Computed values

transition-state theory on optB88-vdW//r2SCAN+rVV10 run on amorphous HfO2 surface with an OH density of 6.7 nm⁻², reaction HfCl4 → HfCl3* + Cl* at a full inhibitor layer of phenylphosphonic acid (bound by PhPO3H2 + OH* → PC6H5O3* + H* + H2O; 3.3 per nm²), less one molecule per cell,, 1.19 nm² surface unit cell, gas-phase pressure of 10 Pa (remark: not checked against measurements; one patch of a glass that a learned potential made; with estimated vibrations) finished: base-10 logarithm of the unimolecular rate constant from the adsorbed state in s⁻¹ at 250 °C = 2.8
transition-state theory on optB88-vdW//r2SCAN+rVV10 run on clean (100)-oriented TiN surface, reaction [C3H3N2]* + Ru(EtCp)2 → EtCp* + [C3H3N2]Ru(EtCp)* (Ru(EtCp)2 = bis(ethylcyclopentadienyl)ruthenium) at a full inhibitor layer of imidazole (bound by imidazole → C3H3N2* + ½ H2; 3.9 per nm²), less one molecule per cell,, 1.78 nm² surface unit cell, gas-phase pressure of 10 Pa (remark: not checked against measurements; a lower path may exist; from a constrained structure, not a true saddle; the constraint may raise the top; the product can fall back, so it assumes a further step that takes 1 s; with estimated vibrations) finished: log10 of the site-normalized net reaction rate in s⁻¹ at 150 °C, with competing channels neglected = -14.4, log10 of the site-normalized net reaction rate in s⁻¹ at 250 °C, with competing channels neglected = -11.6, log10 of the site-normalized net reaction rate in s⁻¹ at 350 °C, with competing channels neglected = -10.2
r2SCAN+rVV10 run on clean Ru(0001), reaction Ru(EtCp)2 → C14H17Ru* + H* (by C-H scission; Ru(EtCp)2 = bis(ethylcyclopentadienyl)ruthenium) at a full inhibitor layer of imidazole (bound by imidazole → C3H3N2* + ½ H2; 4.4 per nm²), less one molecule per cell,, lateral cell area: 1.57 nm² finished: reacting C-H distance at the transition state = 1.69 angstrom, reacting H-Ru distance at the transition state = 1.74 angstrom, reacting C-Ru distance at the transition state = 2.13 angstrom
transition-state theory on optB88-vdW//r2SCAN+rVV10 run on clean W(110), reaction [C3H5O]* + Hf(NMe2)4 → NMe2* + [C3H5O]Hf(NMe2)3* (Hf(NMe2)4 = tetrakis(dimethylamido)hafnium) at a full inhibitor layer of acetone (bound by acetone → C3H5O* + ½ H2; 4.7 per nm²), less one molecule per cell,, 1.48 nm² surface unit cell, gas-phase pressure of 10 Pa (remark: not checked against measurements; an unconfirmed saddle; the product can fall back, so it assumes a further step that takes 1 s; with estimated vibrations) finished: log10 of the site-normalized net reaction rate in s⁻¹ at 150 °C, with competing channels neglected = -15.4, log10 of the site-normalized net reaction rate in s⁻¹ at 250 °C, with competing channels neglected = -16.2, log10 of the site-normalized net reaction rate in s⁻¹ at 350 °C, with competing channels neglected = -16.8